## Mo substituting for Rh at the Σ5 (310)[001] symmetric tilt grain boundary in CsCl-type RhAl, one solute atom per 0.84 nm²
r2SCAN results
remark: not checked against measurements
solute segregation energy to the energetically preferred site from a substitutional site in bulk RhAl (negative if bound): -0.56 eV